Simulation summary

formula, space group, system, theory, result
La2Pd2O3N, Fmmm, -, PBEsol, heat of formation -1.67 eV per atom
In2Ga3AsBi4, R3m, in the In2Al3AsBi4 lattice, HSE06, average DOS within approximately ±0.2 eV of the Fermi level 0.080 states/eV per atom